- FeCo₄Pt in #191, +4.5% shear, axes [0001] and [112̄0]: r²SCAN-L magnetic moment 1.7 μB per atom
- In4BiS3 in I4/mmm: HISS density of states within about 0.2 eV of the Fermi level 0.296 states/eV per atom
- CrPt₄AuP in #123: DFT-PBEsol density 16.62 g/cm³, mean distance to the nearest neighbour 2.524 Å, lattice constant a 3.924 Å, lattice constant c 6.878 Å, mean distance from the Au site to its 12 nearest neighbours 2.801 Å
- Fe₃NiS₆ in #148: N12 (remark: doubtful) volume 14 Å³ per atom
- LaH₂I in #166: r²SCAN+rVV10 calculated smallest direct gap 2.973 eV
- Zr₆AgAu in #200, in the Ti₆AgAu lattice: DFT (r2SCAN) mean distance to the nearest neighbour 2.627 Å, mean distance from the Zr site to its 14 nearest neighbours 2.966 Å
- Ta₄Pd in #87: MACE-MPA-0 (machine-learned potential) shear modulus (Hill average) 51.12 GPa, Young's modulus (Hill average) 142.2 GPa, elastic constant C11 284.3 GPa, elastic constant C12 184.3 GPa, elastic constant C13 196.0 GPa, elastic constant C33 247.1 GPa
- YTaN₂O in #46: DFT-PBEsol energy relative to the Fmmm structure -42.75 meV/atom, hole mass (harmonic mean over directions) 1.594 m_e